Computed values

| compound | space group | case | functional | result |
|---|---|---|---|---|
| hexagonal CuLuO2 | P6_3/mmc | n-type carriers | r²SCAN+SOC | maximum PF/τ at 600 K 27 ×10¹⁰ W/(m K² s) |
| hexagonal Y2CSb | P6_3/mmc | - | r²SCAN | T_lum (film thickness 10 nm) 32 % |
| TlZr2(PO4)3 | R-3c | at 300 K | r²SCAN | phonon frequency below which 50% of the heat is carried 118 cm⁻¹ |
| orthorhombic CoCaSi4O10 | Ccce | for T = 300 K | r²SCAN+U | median group speed of heat-carrying modes in the direction of poorest heat conduction 1.7 km/s; median relaxation time of heat-carrying phonons along the lowest-κ direction 1.1 ps |